Simulation summary

## Na2Cu2ZrSe4 (C2/m)
r2SCAN results
density: 5.111 g cm⁻³
average nearest-neighbor distance: 2.579 angstrom
a-axis lattice constant: 14.23 angstrom
b: 3.875 angstrom
lattice parameter c: 7.385 angstrom
β (conventional cell): 112.2 degrees

## titanium aluminum nitride Ti₃AlN (#127)
PBEsol results
density: 4.505 g cm⁻³
average nearest-neighbor distance: 2.186 angstrom
a-axis lattice constant: 5.728 angstrom
lattice parameter c: 4.147 angstrom
avg. NN distance at the Al site (12 neighbors): 2.890 angstrom

## Na₂AgTlBr₂Cl₄ (#1)
r2SCAN results
density: 4.112 g cm⁻³
average nearest-neighbor distance: 2.686 angstrom
a-axis lattice constant: 6.975 angstrom
b: 7.011 angstrom
lattice parameter c: 7.405 angstrom
avg. distance from Cl to its 4 NNs: 2.771 angstrom

## Zr₂TeSe₆ (#12)
r2SCAN+rVV10 results
density: 5.346 g cm⁻³
average nearest-neighbor distance: 2.704 angstrom
a-axis lattice constant: 16.91 angstrom
b: 3.836 angstrom
lattice parameter c: 7.704 angstrom
β (conventional cell): 102.9 degrees

## lanthanum titanium indium oxide La₂TiInO₆ (#148)
HSE06 results
density: 6.760 g cm⁻³
average nearest-neighbor distance: 2.115 angstrom
a-axis lattice constant: 5.809 angstrom
lattice parameter c: 13.53 angstrom
avg. NN distance at the Ti site (6 neighbors): 2.041 angstrom

## lithium tantalum ruthenium silicide LiTaRuSi (#216)
r2SCAN results
density: 9.680 g cm⁻³
average nearest-neighbor distance: 2.604 angstrom
a-axis lattice constant: 6.014 angstrom
avg. NN distance at the Si site (8 neighbors): 2.604 angstrom

## CuAgZnSiS₄ (#82)
r2SCAN results
density: 4.229 g cm⁻³
average nearest-neighbor distance: 2.240 angstrom
a-axis lattice constant: 5.291 angstrom
lattice parameter c: 11.03 angstrom
avg. NN distance at the Si site (4 neighbors): 2.150 angstrom

## Au2CdGeS3Te (Cm)
r2SCAN results
density: 6.682 g cm⁻³
average nearest-neighbor distance: 2.365 angstrom
a-axis lattice constant: 8.473 angstrom
b: 8.054 angstrom
lattice parameter c: 7.194 angstrom
avg. distance from Au to its 4 NNs: 2.698 angstrom

## MgAl2SiO6 (R-3)
r2SCAN results
density: 3.776 g cm⁻³
average nearest-neighbor distance: 1.829 angstrom
a-axis lattice constant: 4.878 angstrom
lattice parameter c: 12.95 angstrom
avg. NN distance at the Al site (3 neighbors): 1.831 angstrom

## yttrium indium copper telluride YInCu₂Te₄ (#10)
r2SCAN results
density: 6.200 g cm⁻³
average nearest-neighbor distance: 2.685 angstrom
a-axis lattice constant: 7.086 angstrom
b: 4.309 angstrom
lattice parameter c: 7.411 angstrom
β (conventional cell): 95.34 degrees

## barium magnesium selenide BaMgSe₂ (#160)
r2SCAN results
density: 4.824 g cm⁻³
average nearest-neighbor distance: 2.923 angstrom
a-axis lattice constant: 4.181 angstrom
lattice parameter c: 21.80 angstrom
avg. NN distance at the Ba site (6 neighbors): 3.236 angstrom

## mercury lead tin selenide HgPbSnSe₃ (#156)
PBEsol results
density: 8.193 g cm⁻³
average nearest-neighbor distance: 2.928 angstrom
a-axis lattice constant: 4.204 angstrom
lattice parameter c: 10.11 angstrom
avg. NN distance at the Hg site (6 neighbors): 2.885 angstrom

## Ga₄NP₂As (#25)
r2SCAN results
density: 4.887 g cm⁻³
average nearest-neighbor distance: 2.250 angstrom
a-axis lattice constant: 3.740 angstrom
b: 3.740 angstrom
lattice parameter c: 10.44 angstrom
avg. NN distance at the As site (4 neighbors): 2.388 angstrom

## bcc TeF6 (Im-3m)
HSE06+D3 results
remark: doubtful: two programs disagree under rev-vdW-DF2
density: 3.137 g cm⁻³
average nearest-neighbor distance: 1.827 angstrom
a-axis lattice constant: 6.347 angstrom
avg. NN distance at the Te site (6 neighbors): 1.827 angstrom
measured: density 3.16 g/cm³ (cubic, 233 K, X-ray lattice constant), a = 6.33 Å (cubic, 233 K)

## LaAuZn₂Sn intermetallic (#107)
r2SCAN results
density: 8.797 g cm⁻³
average nearest-neighbor distance: 2.768 angstrom
a-axis lattice constant: 4.434 angstrom
lattice parameter c: 11.24 angstrom
avg. NN distance at the La site (16 neighbors): 3.497 angstrom

## Ta3V2W (Cmmm)
r2SCAN results
density: 14.21 g cm⁻³
average nearest-neighbor distance: 2.721 angstrom
a-axis lattice constant: 4.493 angstrom
b: 13.54 angstrom
lattice parameter c: 3.183 angstrom
avg. NN distance at the V site (8 neighbors): 2.754 angstrom